L10 iron platinum was studied in r2SCAN, where its Fermi-level density of states equals 0.62 per eV per atom.